O vacancy with added H and F near the interface of amorphous Al2O3 on bixbyite In2O3(001), in the bixbyite In2O3 region, d = 0.0 Å from interface 1; TASK (remark: one site in one model; the same calculation in HSE06 missed its lab check); +2/0 thermodynamic transition level with respect to the VBM of bixbyite In2O3 2.42 eV